DFT results

compound	symmetry	case	theory	remark	result
Sr4CaO5	I4/m	(110) surface, 22.6 Å film	r2SCAN+D4	-	surface formation energy 1.1 J m-2
monoclinic Au3GaAl2	No. 11	neutral gallium self-interstitial, 24-atom host supercell	DFT-LDA	-	density of electronic states g(E) within roughly 0.4 eV on either side of the Fermi level 0.238 states/eV per atom
M-type lutetium tantalate	No. 15	substitutional cadmium on the lutetium site, 1 of 4 replaced	r2SCAN+rVV10	-	net magnetic moment of the simulation cell (spin only) 1 μ_B; largest atomic spin magnetic moment 0.108 μ_B
monoclinic Ru4Ni3	No. 12	(100) face, 8.5 Å slab	MS-PBEl	doubtful: it includes the strain energy of another functional's geometry	surface formation energy 3.0 J m-2